First-principles data

MgCd2Zn2S5 (space group Imm2), (100) surface, 7.9 Å film / r2SCAN+D3(BJ) (remark: doubtful: it includes the strain energy of another functional's geometry) / specific surface energy: 0.6 J/m²
orthorhombic Al1 As6 Ga3 In2 (space group Pmm2, no. 25), selenium on the arsenic site (site 4 of 4), 1 in 12 / r2SCAN+D3(BJ) (remark: doubtful: it includes the strain energy of another functional's geometry) / energy of substitution: 0.3 eV
monoclinic Fe1 Sb4 (space group C2, no. 5), cobalt on the iron site, 1 in 6 / DFT (PBEsol) / energy of substitution: -0.2 eV
orthorhombic Ge1 Ti1 V1 (space group Pnma, no. 62) / DFT (PBEsol) / ΔEf: -0.6 eV atom⁻¹
monoclinic Cs4 Ir1 O3 S1 (space group Cm, no. 8) / DFT (PBEsol) / largest on-site spin moment: 0.408 Bohr magnetons
FeSb2O6 (space group P42/mnm) / DFT-LDA / magnetic moment per atom: 0.5 Bohr magnetons per atom
tetragonal Ag1 Cu2 Sb1 Se4 (space group I-42m, no. 121), gold on the silver site, 1 in 4 / DFT (PBEsol) / density of states within about 0.4 eV of the Fermi energy: 0.345 states/eV per atom
monoclinic Ag1 Ni1 S4 (space group P2/c, no. 13), neutral sulfur-on-nickel antisite defect, 24-atom cell, from the pure elements / r2SCAN+rVV10 / formation energy E_f: 1.8 eV
monoclinic Ag1 Al1 Cd1 Te3 (space group Cm, no. 8), (010) slab, 4.4 Å film / HSE06 hybrid DFT / specific surface energy: 0.2 J/m²
Ga2AlB2As5 (space group R3m), (11-20) surface, 3.7 Å film / GAM / ionization energy: 5.2 eV
NbMo2Se4Te2, W substituting for Mo (next to 6 Se) in a sheet, 1 in 6 / MACE-MPA-0 (machine-learned potential) / energy of substitution: 0.3 eV
Ti5AlSb2 (space group I4/mcm), (101) surface, 4.6 Å film / r2SCAN meta-GGA / work function: 4.0 eV
triclinic Au1 Na1 Pb1 Te2 (space group P-1, no. 2), tin on the lead site, 1 in 6 / HSE06 hybrid DFT / theoretical widest band gap in the vicinity of the Fermi level: 1.367 eV / theoretical energy gap between occupied and unoccupied states: 1.367 eV
tetragonal Ag1 Ca3 In2 (space group P4/mmm, no. 123), (110) slab, 5.2 Å film / DFT (PBEsol) (remark: doubtful) / density of states within about 0.2 eV of the Fermi energy: 0.624 states/eV per atom
cubic Ru1 V3 (space group Fm-3m, no. 225), neutral vanadium vacancy (next to 8 V), 32-atom cell / MS0 / density of states within about 0.4 eV of the Fermi energy: 0.719 states/eV per atom
ThCr2Si2-type NdCo₂P₂, (101) slab, 3.5 Å film / DFT (PBEsol) (remark: doubtful: the cells may be in different spin or electronic states, so their differences needn't come from the stated change) / magnetic moment per atom: 0.4 Bohr magnetons per atom
tetragonal Mn1 Sn4 Te5 (space group I4, no. 79), neutral tellurium vacancy (next to 1 Mn and 5 Sn), 30-atom cell / DFT-LDA (remark: not the ground state; doubtful: the moment doesn't fit the electron count, so bands are partly filled on this k-mesh) / net μ_spin per cell: 12.81 Bohr magnetons / largest on-site spin moment: 4.536 Bohr magnetons
orthorhombic Mo2 V1 (space group Cmcm, no. 63), (010) slab, 19.5 Å film / DFT (PBEsol) / work function: 4.6 eV
stannite-type Cu₂ZnSnS₄, silver on the copper site, 1 in 10 / HSE06 hybrid DFT / theoretical widest band gap in the vicinity of the Fermi level: 1.179 eV / theoretical energy gap between occupied and unoccupied states: 1.179 eV
rhombohedral Ag1 F2 H1 (space group R-3m, no. 166), (11-20) slab, 3.7 Å film / revTPSS (remark: doubtful: it includes the strain energy of another functional's geometry) / specific surface energy: 0.1 J/m²
monoclinic Pd2 Sn3 Sr3 (space group C2/m, no. 12) / DFT (PBEsol) / density of states within about 0.2 eV of the Fermi energy: 0.502 states/eV per atom / G_Hill: 23.61 GPa / modulus of elasticity (Hill average): 60.16 GPa / νH: 0.274 / longitudinal wave velocity of the polycrystalline aggregate: 3.459 km/s / polycrystalline shear wave velocity: 1.930 km/s
monoclinic Al4 As2 Ga1 Sb3 (space group Cm, no. 8) / MACE-MPA-0 (machine-learned potential) / elastic-constant Debye temperature TD: 281.2 K
YMnCo4 (space group F-43m), neutral Co vacancy, 24-atom cell, from the pure elements / MACE-MPA-0 (machine-learned potential) / formation energy E_f: 1.3 eV
Sc10Ge3Te3 (space group P-62m), Bi substituting for Sc (next to 3 Ge, 10 Sc and 2 Te), 1 in 20 / rMS-RPBEl / density of states within about 0.4 eV of the Fermi energy: 0.771 states/eV per atom
monoclinic Lu1 O3 Y1 (space group Cm, no. 8) / HSE06 hybrid DFT / lattice constant a: 13.83 angstrom / lattice parameter b: 3.445 angstrom / unit-cell parameter c: 8.503 angstrom
monoclinic Al5 Mo1 (space group C2/c, no. 15), gold on the aluminum site (next to 10 Al and 2 Mo), 1 in 30 / PBEsol+DMFT / max. long-lived d moment (PM state): 0.086 Bohr magnetons / maximum short-time (τ = 0) d-shell moment: 1.726 Bohr magnetons
cubic Cu1 Ti3 (space group Pm-3n, no. 223), neutral interstitial carbon atom, 32-atom cell, Ti-rich / SOGGA (remark: doubtful: it includes the strain energy of another functional's geometry) / formation energy E_f: 0.2 eV
Mg2MnIBr5 (space group Cm) / SevenNet-l3i5 (machine-learned potential) (remark: doubtful: it includes the strain energy of another functional's geometry) / energy of mixing ΔE_mix (reference states: Mg₂MnI₆ and Mg₂MnBr₆, both in space group P-31m): 6.095 meV per atom
monoclinic Fe4 Nb3 P4 Zr1 (space group Pm, no. 6) / DFT (PBEsol) / ΔEf: -1.1 eV atom⁻¹
Zr3Co2Ga4 (space group C2/m) / HSE06 hybrid DFT / density of states within about 0.2 eV of the Fermi energy: 0.463 states/eV per atom
TaNb4V2N7 (space group P-6m2) / r2SCAN meta-GGA / theoretical energy gap between occupied and unoccupied states: 0.000 eV
hexagonal Ge1 In1 La6 Pb1 (space group P-6, no. 174) / r2SCAN+SOC / cell volume per atom: 33 A^3/atom